We ran DFT (LDA) on tetragonal Ni$_{12}$AlAs$_{3}$ [P4/mmm] and found that its DOS within ~0.4 eV of E$_{F}$ is 0.749 states/eV per atom. When a tetragonal Ti$_{2}$CrRh(110) slab [P4/mmm] (6.4 Å thick film) is calculated with DFT (LDA) (remark: doubtful), the WF is 4.7 eV.